First-principles data

1. hydroxylated w-ZnO(0001) with 5.6 bridging OH nm⁻², reaction O-[C3H9Si]* + MoO2Cl2 → O-MoOCl2(O[C3H9Si])* at a full inhibitor layer of (dimethylamino)trimethylsilane (bound by SiMe3(NMe2) + H* → SiC3H9* + C2H7N; 2.8 per nm²), surface cell area 1.44 nm²: r²SCAN+rVV10 (remark: not checked against measurements; other bonds change too; the polar slab has an unscreened field) reaction energy from the separated reactants to the adsorbed products -1.45 eV
2. amorphous WO3, OH coverage 4.1 nm⁻² (native WOx model), reaction O-H* + MoO2Cl2 → O-MoO2Cl* + HCl at a full inhibitor layer of trimethoxy(propyl)silane (bound by Si(nPr)(OMe)3 + H* → SiC5H13O2* + CH4O; 2.0 per nm²), supercell area 1.46 nm², p_gas = 10 Pa: transition-state theory on HSE06-D3(BJ)//r²SCAN+rVV10 (remark: not checked against measurements; a product has no bond to the surface, and might desorb; a surface atom is drawn up, over an unknown barrier; from a constrained structure, not a true saddle; one patch of a glass that a learned potential made; with estimated vibrations) log10(k_−1/s⁻¹) for the reverse step at 400 °C 10.4
3. amorphous HfO2 with 6.7 OH per nm², reaction HfCl4 → HfCl3* + Cl* at a full inhibitor layer of benzotriazole (bound by benzotriazole + OH* → C6H4N3* + H2O; 4.2 per nm²), less one molecule per cell,, 1.19 nm² cell: ωB97M-V//r²SCAN+rVV10 (remark: not checked against measurements; from a constrained structure, not a true saddle; one patch of a glass that a learned potential made; the top may be a constrained point on the way into the layer) energy of the transition state with respect to the separated reactants -0.49 eV, ΔETS, inhibited minus uninhibited surface, each at its best site 2.06 eV
4. clean Cu(111), reaction Ir(MeCp)(chd) → C12H14Ir* + H* (by C-H scission; Ir(MeCp)(chd) = (1,3-cyclohexadiene)(methylcyclopentadienyl)iridium) at a full inhibitor layer of aniline (bound by aniline → C6H6N* + ½ H2; 5.4 per nm²), less one molecule per cell,, surface cell area 1.48 nm²: r²SCAN+rVV10 reacting C–H bond distance at the saddle point 1.79 Å, reacting H–Cu bond distance at the saddle point 1.85 Å, reacting C–Cu bond distance at the saddle point 2.92 Å
5. clean TiN(100), MoO2Cl2 adsorbed on a full inhibitor layer of p-toluidine (bound by toluidine → C7H8N* + ½ H2; 5.6 per nm²), less one molecule per cell,, surface cell area 1.78 nm²: r²SCAN+rVV10 (remark: it binds more strongly between the inhibitors) shortest distance from the molecule's O to an inhibitor's H 2.46 Å, z-position of the precursor Mo relative to the top heavy atom of the undisturbed layer 2.4 Å, sum of the Bader net atomic charges over the adsorbed molecule -0.35 e
6. clean Ru(0001), reaction [C2H5O]* + RuCp2 → C5H5* + [C2H5O]Ru(C5H5) (RuCp2 = bis(cyclopentadienyl)ruthenium) at a full inhibitor layer of ethanol (bound by EtOH → C2H5O* + ½ H2; 5.7 per nm²), surface cell area 1.57 nm²: r²SCAN+rVV10 (remark: not checked against measurements; a lower path may exist; from a constrained structure, not a true saddle) energy barrier with respect to the adsorbed state 3.55 eV
7. amorphous SiO2 with 4.1 OH per nm², reaction O-H* + RuCpEt(CO)2 → O-RuEt(CO)2* + CpH (RuCpEt(CO)2 = dicarbonyl(cyclopentadienyl)(ethyl)ruthenium) at a full inhibitor layer of acetic acid (bound by AcOH + OH* → C2H3O2* + H2O; 3.4 per nm²), less one molecule per cell,, 1.45 nm² cell, gas at 10 Pa: transition-state theory on rev-vdW-DF2//r²SCAN+rVV10 (remark: not checked against measurements; one patch of a glass that a learned potential made; the slab has a lower form; with estimated vibrations) log10 of the net turnover frequency in s⁻¹ at 150 °C, neglecting competing reactions -11.6, log10 of the net turnover frequency in s⁻¹ at 250 °C, neglecting competing reactions -9.7, log10 of the net turnover frequency in s⁻¹ at 350 °C, neglecting competing reactions -8.4
8. amorphous Si3N4 with 4.3 NH2 and 4.3 NH per nm², reaction [C6H5O]* + MoCl5 → Cl* + [C6H5O]MoCl4 at a full inhibitor layer of phenol (bound by phenol → C6H5O* + H*; 1.7 per nm²), 1.16 nm² cell, gas at 10 Pa: transition-state theory on rev-vdW-DF2//r²SCAN+rVV10 (remark: not checked against measurements; from a constrained structure, not a true saddle; its edge-sharing tetrahedra may be unusually reactive; one patch of a glass that a learned potential made; the slab has a lower form; with estimated vibrations) log10 of the forward rate constant from the adsorbed state (s⁻¹) at 400 °C -0.9